- cubic Ti$_4$IrRh$_3$Sb$_4$ (No. 215): DFT-HSE06 (remark: doubtful: it includes the strain energy of another functional's geometry) formation energy referenced to the F-43m phases of TiRhSb and TiIrSb 0.104 meV/atom
- orthorhombic BSeCl (No. 38), under uniaxial strain of -1% in the [010] direction: PET-OMAD-S+D3(BJ) (machine-learned potential) (remark: doubtful: it relaxed to a cell whose proportions differ from the given one's by over 8%) mean atomic volume 22.1 Å3/atom